DFT results

[transition-state theory on optB88-vdW//r²SCAN+rVV10 (no better than guessing on published processes)] clean W(110) compared with amorphous SiO2 with an OH density of 4.1 nm⁻², initial uptake of tetrakis(ethylmethylamido)hafnium after the inhibitor 3-hexyne (100 Pa; a layer with a one-molecule gap in each cell wherever it stays), precursor at 10 Pa (remark: r2SCAN+rVV10 missed its lab check on sticking probabilities; first steps on ideal surfaces, not a film's selectivity; one patch of a glass that a learned potential made; the slab has a lower form; this approach missed its lab check on selectivity; uptake on SiO2 may be too high; uptake on W(110) is rough): log10 uptake rate on W(110) minus log10 uptake rate on SiO2 at 150 °C = -6.1, log10 uptake rate on W(110) minus log10 uptake rate on SiO2 at 250 °C = -7.1, log10 uptake rate on W(110) minus log10 uptake rate on SiO2 at 350 °C = -7.7
[LAK + Landauer transport] asymmetric 68° grain boundary (6 1 -13)/(-6 5 -7) in D022 Al3Ti (remark: the same calculation in r2SCAN missed its lab check on pure metals' clean boundaries): area-normalized resistance = 2.37 fΩ m², mean probability of electron backscattering into the (6 1 -13) grain for incidence from that grain = 56.3 %, mean probability of electron backscattering into the (-6 5 -7) grain for incidence from that grain = 54.5 %, Landauer conductance per unit area = 0.2335 ×10¹⁵ S/m²
[r²SCAN with HSE06 band edges] 3C-silicon carbide, interstitial Ni (Ni_i) (remark: a lower state may be missing; such peaks were too low in GaN): photoluminescence peak energy for radiative recombination of a conduction-band electron with the defect in charge state +1 = 1.34 eV
[r2SCAN meta-GGA] indium(III) phosphide (InP) (No. 216), ordered substitutional alloy with C occupying 1/8 of the In sites, neutral In7CP8 cell of symmetry F-43m, in shear on (111) along [11-2], other stresses relaxed: elastic strain energy per atom at a shear strain of 1.4% = 0.3 meV/atom, elastic strain energy per atom at a shear strain of 3.5% = 2.0 meV/atom, elastic strain energy per atom at a shear strain of 7% = 7.7 meV/atom, elastic strain energy per atom at a shear strain of 10.5% = 16.4 meV/atom, elastic strain energy per atom at a shear strain of 14% = 27.8 meV/atom, elastic strain energy per atom at a shear strain of 17.5% = 41.2 meV/atom
[DFT (PBEsol)] interstitial N segregated to the RuAl(110)/3C-SiC(111) interface with Si termination of the SiC, one solute atom per 1.64 nm², matched at 13:20 surface cells, rotated by 16.1°, SiC strained by 0.8% and -1.3% (remark: not checked against measurements; an idealized interface, with no sites tried inside the SiC): segregation energy of the most favorable segregation site, with respect to an interstitial site in bulk RuAl (negative for binding) = -1.25 eV
[harmonic transition-state theory on optB88-vdW//rev-vdW-DF2] the reaction SiF2CH3* → CH3* + SiF2* on Si-terminated Mo5Si3(110) (remark: the same calculation in rev-vdW-DF2 missed its lab check on barriers): log₁₀ of the forward rate constant kf (s⁻¹) at 200 °C = 0.1, log₁₀ of the forward rate constant kf (s⁻¹) at 300 °C = 2.3, log₁₀ of the forward rate constant kf (s⁻¹) at 400 °C = 3.8, base-10 logarithm of the per-site reverse rate constant in s⁻¹ at 300 °C and unit coverages = 2.6
[r²SCAN-D4//PBE0-D3(BJ)] gas-phase reaction Co(EtCp)2 + H2O → Co(EtCp)(OH) + EtCpH (remark: not checked against measurements; the saddle lies below the separated products; a ground state's spin is unsure; the products need a change of spin; the barrier from the reactants' complex may be much higher): apparent enthalpy barrier of the single step at 298 K, relative to infinitely separated reactants = 94.0 kJ/mol
[transition-state theory on r²SCAN+rVV10] clean Si(001)-2×1 with rebonded SB steps, reaction Si2H6(g) → Si2H5* + H* (dissociative adsorption) at the two atoms of the upper terrace's last dimer (bare Si and bare Si), 4.73 nm² cell (remark: this method missed its lab check on barriers; the steps were kept buckled, though a level form with spins is lower in some methods): log10 of the rate constant in s⁻¹ from the adsorbed state at 800 °C = 10.1, log10 of the rate constant in s⁻¹ from the adsorbed state at 1000 °C = 10.4
[scalar-relativistic PBE0] pair of neutral N and I atoms in vacuum, lowest electronic state found, head-on collision, by centre-of-mass energy (remark: not checked against measurements): distance of closest approach at 1000 eV = 0.458 Å, distance of closest approach at 3000 eV = 0.2922 Å
[DFT (PBEsol)] zinc-blende boron phosphide, interstitial Li (Li_i), charge +1: on-site IFC of Li (isotropic) = 10.0 eV/Å²
[r²SCAN with semicore states] a-In–Ga–Zn–O with cation ratio In:Ga:Zn = 2:2:1, O atom (bonded to 3 Ga at 1.88 to 1.91 Å), defect-free, quenched sample 1 (remark: such values missed their lab check; a learned potential made the glass): C_Q (e²qQ/h) of ¹⁷O = 5.80 MHz
[RPBE//rev-vdW-DF2] AlI2 + CuCl → AlClI2 + Cu reaction with all species adsorbed on Al-terminated θ-CuAl2(001) (remark: this method puts whole depositions too far uphill; the surface itself rearranges): reaction energy with each species adsorbed separately = 0.02 eV
[ωB97M-V/SMD//B3LYP-D4 with no outer waters] Ni(C7H6N2)(H2O)5²⁺ (aq), octahedral, triplet, ligand bound by 1 ring N, protonated at ring N; ligand, in any protonation state: benzimidazole: Ni–N(ring) Wiberg bond index = 0.25, lowest Ni–H2O bond order (Wiberg) = 0.15, highest Wiberg bond index (WBI) between Ni and a coordinated water molecule = 0.16
[r²SCAN+rVV10] Ir(111) slab with a p(2×2) array of O adatoms in threefold fcc positions (¼ monolayer), surface O atom (bonded to H, and to Si of the adsorbate; 2.1 Å above the adsorbate-free surface's top heavy atom) beside reacted SiH3 (split into Si (on Ir and O), OH (with O from the slab, with no bond to the surface) and 2 × H (on Ir)), coverage 0.98 per nm² (remark: other products may be lower): d(O–H) = 0.96 Å, O–Si bond length to the adsorbate = 1.61 Å
[r²SCAN on r²SCAN+rVV10 geometries] unsupported (100) nanosheet comprising 8 cationic layers of t-ZrO2 (P42/nmc), indexed on a 3.6 × 3.6 × 5.2 Å cell, with 1 × (O replaced by 2 F) on each face per 37 Å² cell (remark: not checked against measurements; it may have no barrier to the lower form; rough, as the bare film leaves this phase; only metastable): formation energy of the F-substituted slab from the clean slab and HF with loss of H2O, per O replaced by 2 F (negative if favourable) = -2.342 eV
[r2SCAN meta-GGA] aluminum nitride (AlN) (No. 186), wurtzite structure, in shear on (10-10) along [-12-10], other stresses relaxed: true shear stress τ at γ = 21% = 19.8 GPa, true shear stress τ at γ = 22.8% = 19.9 GPa, true shear stress τ at γ = 24.5% = 19.8 GPa, true shear stress τ at γ = 26.2% = 19.2 GPa, true shear stress τ at γ = 28% = 18.1 GPa
[scalar-relativistic r²SCAN] pair of neutral He and Ca atoms in vacuum, lowest electronic state found: energy spacing of the two most stable electronic configurations identified at an interatomic distance of 0.6 Å = 0.06 eV, energy spacing of the two most stable electronic configurations identified at an interatomic distance of 0.7 Å = 0.63 eV, energy spacing of the two most stable electronic configurations identified at an interatomic distance of 0.8 Å = 0.90 eV, energy spacing of the two most stable electronic configurations identified at an interatomic distance of 1 Å = 0.92 eV, energy spacing of the two most stable electronic configurations identified at an interatomic distance of 1.1 Å = 0.88 eV, energy spacing of the two most stable electronic configurations identified at an interatomic distance of 1.2 Å = 0.84 eV
[r2SCAN meta-GGA] a-In–Ga–Zn–O with cation ratio In:Ga:Zn = 1:3:2, O atom (bonded to 3 In and 1 Zn at 2.03 to 2.26 Å), defect-free, quenched sample 2 (remark: such values missed their lab check; a learned potential made the glass): C_Q (e²qQ/h) of ¹⁷O = -1.94 MHz, ηQ = 0.46
[r2SCAN meta-GGA] reduced-density amorphous InGaZnO4 (ρ = 5.24 g cm⁻³), O atom (bonded to 2 In and 1 Ga; 3.78 Å from the defect) at an O vacancy (charge +2; the missing O was bonded to 1 In, 1 Ga and 1 Zn; nearest metals In at 1.8 Å, Zn at 2.1 Å, Ga at 2.5 Å, Zn at 2.8 Å and Zn at 3.1 Å) (remark: such values missed their lab check; a learned potential made the glass; includes a lasting rearrangement of the glass): C_Q (e²qQ/h) of ¹⁷O = 5.94 MHz, ηQ = 0.16
[HSE06 hybrid DFT] zinc-blende Si0.5Ge0.5, substitutional N impurity at the Si site (N_Si), an ordered alloy, in its lowest form at each charge (remark: not checked against measurements): principal value of the isotropic elastic dipole tensor, P, for q = 0 (positive = expansive) = -11.3 eV
[r²SCAN+rVV10] SiO2 (amorphous, low density), one HF molecule, at one cell's bottleneck, in a ring of 13 Si and 13 O atoms, centred 2.92 Å from the nearest atom of the undisturbed glass, closest contact H to O 2.60 Å, at the transition state (remark: the glass is a bond-switching model; a lower path may be missing): highest harmonic vibrational wavenumber of the guest in the rigid glass = 4050 cm^-1, 2nd highest harmonic frequency of the guest (host atoms fixed) = 230 cm^-1, 3rd highest harmonic frequency of the guest (host atoms fixed) = 100 cm^-1, 4th highest harmonic frequency of the guest (host atoms fixed) = 70 cm^-1, 5th highest harmonic frequency of the guest (host atoms fixed) = 50 cm^-1
[transition-state theory on optB88-vdW//r²SCAN+rVV10] amorphous Ta2O5 with 4.7 OH per nm², reaction O-H* + Ru(EtCp)2 → O-Ru(EtCp)* + EtCpH (Ru(EtCp)2 = bis(ethylcyclopentadienyl)ruthenium) at a full inhibitor layer of bis(dimethylamino)dimethylsilane (bound by SiMe2(NMe2)2 + H* → SiC4H12N* + C2H7N; 3.1 per nm²), 1.27 nm² cell, gas at 10 Pa (remark: not checked against measurements; from a constrained structure, not a true saddle; one patch of a glass that a learned potential made; the final products' energy is unknown; the slab has a lower form; with estimated vibrations): log10 of net reaction events per site per second at 150 °C, disregarding competing reactions = -69.6, log10 of net reaction events per site per second at 250 °C, disregarding competing reactions = -56.7, log10 of net reaction events per site per second at 350 °C, disregarding competing reactions = -48.0
[r2SCAN meta-GGA] Cu2Al3 intermetallic (No. 164), Cu self-interstitial (Cu_i), in an open site, not as a dumbbell, lowest such form found: point-defect relaxation volume from a 135-site supercell calculation = 4.9 Å³, net atomic charge of interstitial Cu from Bader analysis = -1.31 e
[HSE06 (relaxed in HSE06)] interstitial O in amorphous In-Ga oxide (In:Ga = 1:5), at a site where it rests at charge 0 as a peroxide ion, with O bonded to Ga at 1.88 Å, In at 2.13 Å, and O bonded to Ga at 1.86 Å, Fermi level at the conduction band minimum, against ½O2 (remark: a learned potential made the glass; not checked against measurements, and a related check on crystals missed; one site in one model): defect formation energy E^f[X^q] for q = 0 = 1.01 eV, defect formation energy E^f[X^q] for q = -1 = 0.06 eV
[transition-state theory on r²SCAN-D4//PBE0-D3(BJ)] gas-phase reaction Sb(OiPr)3 → Sb(OH)(OiPr)2 + propene (remark: not checked against measurements): decadic logarithm of k∞ in s⁻¹ at a temperature of 200 °C = -11.1, decadic logarithm of k∞ in s⁻¹ at a temperature of 300 °C = -6.7, decadic logarithm of k∞ in s⁻¹ at a temperature of 400 °C = -3.7
[optB88-vdW//r²SCAN+rVV10] clean (0001) surface of ruthenium, trichloro(cyclopentadienyl)hafnium adsorbed on a full inhibitor layer of (dimethylamino)trimethylsilane (bound by SiMe3(NMe2) → SiC5H14N* + ½ H2; 1.9 per nm²), less one molecule per cell,, 1.57 nm² cell (remark: not checked against measurements): adsorption energy for molecular (undissociated) adsorption, negative if favorable = -2.46 eV
[transition-state theory on rev-vdW-DF2//r²SCAN+rVV10] clean TiSi2(001) with the C54 structure, reaction MoO2Cl2 → MoOCl* + O* + Cl* (in which further bonds part too), 1.57 nm² cell, gas at 10 Pa (remark: this method missed its lab check on sticking probabilities; a lower path may exist; other bonds change too; the slab has a lower form; with estimated vibrations): log10 of net reaction events per site per second at 150 °C, disregarding competing reactions = 4.3, log10 of net reaction events per site per second at 250 °C, disregarding competing reactions = 4.2, log10 of net reaction events per site per second at 350 °C, disregarding competing reactions = 4.1, log10 of net reaction events per site per second at 450 °C, disregarding competing reactions = 3.9
[ωB97M-V/SMD//B3LYP-D4 with 12 explicit outer waters] reaction [Al(C2HO4)(H2O)4]²⁺ ⇌ [Al(C2O4)(H2O)4]⁺ + H⁺ in aqueous solution, ligand, in any protonation state: oxalate (remark: this method missed its lab check; the method's mean absolute error on like measurements is 1.6 log units): acid dissociation exponent at 25 °C = -6.4, ΔG°_rxn(25 °C) = -36.4 kJ/mol
[rev-vdW-DF2//r²SCAN+rVV10] chlorine-terminated m-HfO2(-111) with a Cl surface density of 9.2 nm⁻², reaction Hf(Me2amd)2* + 2 Cl* → Hf vacancy + HfCl2(Me2amd)2(g) (Me2amd = N,N'-dimethylacetamidinate) at a top Hf atom (originally bonded to 4 O and 3 Cl), 1.31 nm² cell (remark: not checked against measurements; includes the strain of a crowded layer; may include a rearrangement of the surface): etch product desorption energy = 1.66 eV
[LDA on r²SCAN+rVV10 geometries] unsupported (101) nanosheet comprising 5 cationic layers of t-Hf0.5Zr0.5O2 (P42/nmc), indexed on a 3.6 × 3.6 × 5.2 Å cell, Hf and Zr in alternate planes, bare (remark: not checked against measurements): surface energy per unit area (mean of both faces) = 1.44 J/m^2, energy with respect to the bulk monoclinic (P21/c) phase = 491.0 meV per cation, energy of the parent bulk crystal relative to the bulk monoclinic (P21/c) phase = 84.7 meV per cation, absolute vacuum-level difference between the two surfaces = 0.01 eV
[scalar-relativistic Hartree-Fock] pair of neutral Ti and Rh atoms in vacuum, lowest electronic state found, spin-unrestricted (remark: unlike r2SCAN's): excess of α over β electrons at an interatomic distance of 0.45 Å = 3
[B3LYP-D4/C-PCM] Si–Cl cleavage reaction of SiH3-Cl with HF2⁻ in water, 3 further explicit waters, etchant at 1 mol/L, associative path (remark: this method missed its lab check; rough, as its top isn't a saddle): G(top) − G(bottom) at 25 °C for the two points that set the ωB97M-V barrier = 28.9 kJ/mol